First-principles data

According to HSE, InNiSe₃Ta (space group P2₁/m, no. 11) has a calculated band gap with spin-orbit coupling of 0.00 eV.
According to r²SCAN, CoIr (space group C2/m, no. 12) has a calculated band gap with spin-orbit coupling of 0.00 eV.
According to r²SCAN, Cu3Pt3Se8 (space group R-3m) has a calculated band gap with spin-orbit coupling of 0.00 eV.
At the HSE level, SSe₂Sn₂ (space group Cmc2₁, no. 36) shows a calculated band gap with spin-orbit coupling of 0.00 eV.
According to r²SCAN, Ba₃Li₂O₆Pa (space group P-3m1, no. 164) has a calculated band gap with spin-orbit coupling of 0.00 eV.
At the r²SCAN level, FeMnOTe (space group P2₁/m, no. 11) shows a calculated band gap with spin-orbit coupling of 0.00 eV.
According to HSE, Cs4SrSn3Br12 (space group Im-3m) has a calculated band gap with spin-orbit coupling of 1.72 eV.
According to r²SCAN, CoIrLa (space group C2/m, no. 12) has a calculated band gap with spin-orbit coupling of 0.00 eV.
At the r²SCAN+rVV10 level, CaIn₄S₈Sn (space group R3m, no. 160) shows a calculated band gap with spin-orbit coupling of 0.00 eV.
According to r²SCAN, FeMo₅W₆ (space group P-1, no. 2) has a calculated band gap with spin-orbit coupling of 0.00 eV.
According to r²SCAN, AuNb₂Ta₈ (space group C2/m, no. 12) has a calculated band gap with spin-orbit coupling of 0.00 eV.
According to r²SCAN, Au₄Ba₃Mg₂Zn₂ (space group P-3m1, no. 164) has a calculated band gap with spin-orbit coupling of 0.00 eV.
At the r²SCAN level, AmCsLiO₃ (space group Cmcm, no. 63) shows a calculated band gap with spin-orbit coupling of 0.00 eV.
According to r²SCAN, Li4Sc3PaS8 (space group R-3m) has a calculated band gap with spin-orbit coupling of 0.00 eV.
At the r²SCAN level, Ag₄Au₄Bi (space group I4/mmm, no. 139) shows a calculated band gap with spin-orbit coupling of 0.00 eV.
At the r²SCAN level, Ir₇NiRh₄ (space group P-1, no. 2) shows a calculated band gap with spin-orbit coupling of 0.00 eV.
According to r²SCAN+rVV10, BiLa₄SbTe₂ (space group P2/m, no. 10) has a calculated band gap with spin-orbit coupling of 0.00 eV.
According to r²SCAN, B₂Co₂Ta (space group I4/mmm, no. 139) has a calculated band gap with spin-orbit coupling of 0.00 eV.
At the r²SCAN+rVV10 level, Ba₂GaSb₂ (space group Ibam, no. 72) shows a calculated band gap with spin-orbit coupling of 0.00 eV.
According to r²SCAN+rVV10, AuBa₁₂Pt₅ (space group C2/m, no. 12) has a calculated band gap with spin-orbit coupling of 0.00 eV.
At the HSE level, Se₅Sn₆Te (space group C2/m, no. 12) shows a calculated band gap with spin-orbit coupling of 0.14 eV.
At the r²SCAN level, AuIr₅Y₆ (space group Cmmm, no. 65) shows a calculated band gap with spin-orbit coupling of 0.00 eV.
At the r²SCAN+U+rVV10 level, KCuPuBr6 (space group C2/c) shows a calculated band gap with spin-orbit coupling of 0.15 eV.
According to r²SCAN, Ag₆Ca₁₂Sn (space group Im-3, no. 204) has a calculated band gap with spin-orbit coupling of 0.00 eV.
According to r²SCAN, AuO₂Zn (space group R-3m, no. 166) has a calculated band gap with spin-orbit coupling of 0.00 eV.
According to r²SCAN, Au₂BaP₂Sr (space group P-3m1, no. 164) has a calculated band gap with spin-orbit coupling of 0.00 eV.
At the HSE level, Ac2Sc2Ge2C (space group I4/mmm) shows a calculated band gap with spin-orbit coupling of 0.00 eV.
At the r²SCAN level, Ge₂IrPt (space group Pmc2₁, no. 26) shows a calculated band gap with spin-orbit coupling of 0.00 eV.
According to r²SCAN, BaGe₂PdSn (space group I4mm, no. 107) has a calculated band gap with spin-orbit coupling of 0.00 eV.
At the r²SCAN+rVV10 level, Se₄Ta₂Te₂V (space group P3m1, no. 156) shows a calculated band gap with spin-orbit coupling of 0.00 eV.
According to r²SCAN, LaNiPtSn₂ (space group P4/nmm, no. 129) has a calculated band gap with spin-orbit coupling of 0.00 eV.
According to r²SCAN, GaHfPt (space group P-62c, no. 190) has a calculated band gap with spin-orbit coupling of 0.00 eV.